DFT results

| crystal | space group | case | functional | remark | result |
|---|---|---|---|---|---|
| hexagonal MoS4W | P-6m2, #187 | mobile electrons | r2SCAN + spin-orbit coupling | The undoped crystal's own electrons and holes change the coefficient by 10 μV/K or more up to 10¹⁸ per cm³ at 900 K, and the second set's often at heavier doping and lower temperature too. Those values hang on the gap, and on giving electrons and holes the same relaxation time. r2SCAN usually makes a gap too narrow. HSE06 gives these bands a gap of 1.34 eV | maximum power factor divided by relaxation time at room temperature 20 ×10¹⁰ W/(m K² s); maximum power factor divided by relaxation time at 600 K 52 ×10¹⁰ W/(m K² s); maximum power factor divided by relaxation time at 900 K 75 ×10¹⁰ W/(m K² s) |
| tetragonal Ag2AlGaO4 | I-4, #82 | p-type conduction | HSE06 + spin-orbit coupling | - | maximum power factor divided by relaxation time at room temperature 26 ×10¹⁰ W/(m K² s); maximum power factor divided by relaxation time at 600 K 34 ×10¹⁰ W/(m K² s); maximum power factor divided by relaxation time at 900 K 33 ×10¹⁰ W/(m K² s) |
| hexagonal GeLiNd | P-62m, #189 | p-type conduction | HSE06 | - | maximum PF/τ at 600 K with a Seebeck coefficient of at least 100 μV/K in magnitude 31 ×10¹⁰ W/(m K² s) |
| orthorhombic CdSb2Yb2 | Cmc2_1, #36 | mobile electrons | HSE06 + spin-orbit coupling | - | maximum power factor divided by relaxation time at room temperature 1.7 ×10¹⁰ W/(m K² s); maximum power factor divided by relaxation time at 600 K 5.7 ×10¹⁰ W/(m K² s); maximum power factor divided by relaxation time at 900 K 10 ×10¹⁰ W/(m K² s) |